{"compound": "TiSiO4", "space_group": "F-43m", "system": "started as F-43m", "method": "PBE+U", "compression modulus [GPa]": 107}
{"compound": "Pb2SSe", "space_group": "Imma, no. 74", "method": "PET-OMAD-S (machine-learned potential)", "compression modulus [GPa]": 50}
{"compound": "tungsten oxide (WO3)", "space_group": "Pm-3m, no. 221", "method": "r2SCAN", "compression modulus [GPa]": 258, "measured": "WO3 (P21/c): bulk modulus 27 GPa"}
{"compound": "HgZnS2", "space_group": "P3m1", "method": "PBEsol", "compression modulus [GPa]": 66}
{"compound": "W-Ga compound WGa2", "space_group": "P63/mmc, no. 194", "method": "MACE-MPA-0 (machine-learned potential)", "compression modulus [GPa]": 134}
{"compound": "Mg3SSe2", "space_group": "Imm2, no. 44", "method": "PBEsol", "compression modulus [GPa]": 51}
{"compound": "K2Li8NbVO10", "space_group": "P1, no. 1", "method": "PET-OMat-S (machine-learned potential)", "compression modulus [GPa]": 67}
{"compound": "Ge5As3", "space_group": "P4/mmm, no. 123", "system": "P4/mmm-ordered, unlike-pair fraction 58%", "method": "PBE", "compression modulus [GPa]": 71}
{"compound": "titanium tantalum tungsten silicide (TiTaWSi6)", "space_group": "P2, no. 3", "method": "SevenNet-l3i5 (machine-learned potential)", "compression modulus [GPa]": 177}
{"compound": "Ta-Ir compound TaIr3", "space_group": "Pm-3m, no. 221", "system": "in the unit cell of FeIr3", "method": "r2SCAN+rVV10", "compression modulus [GPa]": 493}
{"compound": "Ta-Cu compound TaCu", "space_group": "Pm-3m, no. 221", "method": "PBEsol", "compression modulus [GPa]": 206}
{"compound": "gallium aluminum nitride (Ga2AlN3)", "space_group": "I-4m2, no. 119", "method": "LDA", "compression modulus [GPa]": 200}
{"compound": "zirconium palladium sulfide (ZrPdS4)", "space_group": "P2/m, no. 10", "method": "rVV10", "compression modulus [GPa]": 40}
{"compound": "lanthanum oxide (LaO)", "space_group": "Fm-3m, no. 225", "method": "PBEsol", "compression modulus [GPa]": 141}
{"compound": "hafnium tantalum carbide (HfTa3C4)", "space_group": "Pm-3m, no. 221", "method": "PBE", "compression modulus [GPa]": 303}
{"compound": "Na2BiSbTe4", "space_group": "C2/m, no. 12", "method": "PET-OMat-S (machine-learned potential)", "compression modulus [GPa]": 27}